With r²SCAN, we obtain for orthorhombic CsVTeO₆ (Ima2) a magnetic moment of 0.00 μB/atom.

Calculations on trigonal KBaScWO₆ (P3m1) with r²SCAN yield a magnetic moment of 0.00 μB/atom.

With r²SCAN, we obtain for orthorhombic K₂AcF₅ (Cmcm) a magnetic moment of 0.00 μB/atom.

Calculations on orthorhombic CuZnAl₂GeAs₃Se₂ (C222) with r²SCAN yield a magnetic moment of 0.00 μB/atom.